compound, case, theory, remark, "infrared intensity gained (per cell, as that of one line of the same height) [km/mol]"
otherwise H-saturated Si(110) surface, "gain peak (mostly the Si-H stretch of SiH bonded to three Si; the lower in wavenumber of 2 such) in the infrared difference spectrum (after less before, reacting groups only, field normal to the surface, 20 cm-1 line width) of the step BH3(g) → BH2* + H* (at two bonded surface atoms (bare Si and bare Si)), 1.3 nm² cell", r²SCAN+rVV10, "not checked against measurements; this method's intensities are noisy on Si and Ge, and weak ones by twofold or more; the product may have lower forms", 8.3
hydroxylated (101) face of α-cristobalite SiO₂ with 4.9 OH nm⁻² present as single silanols, "gain peak (mostly the rock of CH3 bonded to N; the lower in wavenumber of 2 such) in the infrared difference spectrum (after less before, reacting groups only, field normal to the surface, 20 cm-1 line width) of the step O-H* + SiMe2(NMe2)2 → O-SiMe(NMe2)2* + CH4, 1.6 nm² cell", r²SCAN+rVV10, not checked against measurements; the product may have lower forms, 12